{"compound": "substrate-free ZrO2 film with a thickness of 8 cation layers, cut parallel to the (101) plane of the polar Pca21 crystal", "system": "c as the polar axis, uptake of 3 H2O per surface in a 37 Å² cell", "method": "r2SCAN+rVV10", "remark": "not checked against measurements; it may have no barrier to the lower form; only metastable", "bulk-normalized polar displacement at the slab center (component along the bulk polarization) [%]": 58, "magnitude of the in-plane cation–anion polar displacement at the film center [Å]": 0.170, "polar displacement of cations relative to anions at the film center, toward the positive surface [Å]": 0.068}
{"compound": "substrate-free HfO2 film with a thickness of 8 cation layers, cut parallel to the (110) plane of the polar Pca21 crystal", "system": "c as the polar axis, uptake of 3 NH3 per surface in a 36 Å² cell", "method": "r2SCAN+rVV10", "remark": "not checked against measurements", "bulk-normalized polar displacement at the slab center (component along the bulk polarization) [%]": 95, "magnitude of the in-plane cation–anion polar displacement at the film center [Å]": 0.272, "magnitude of the relative cation–anion displacement along the surface normal in the middle of the slab [Å]": 0.000}
{"compound": "a free-standing (111) film of 3 cation layers cut from polar orthorhombic (Pca21) Hf0.5Zr0.5O2", "system": "polar axis c, Hf and Zr in alternate planes, 1×2 cell, with 1 × (O²⁻ added on the positive face and O²⁻ taken off on the negative face) per 91 Å² cell", "method": "r2SCAN+rVV10", "remark": "not checked against measurements", "bulk-normalized polar displacement at the slab center (component along the bulk polarization) [%]": 91, "magnitude of the in-plane cation–anion polar displacement at the film center [Å]": 0.214, "polar displacement of cations relative to anions at the film center, toward the positive surface [Å]": 0.152}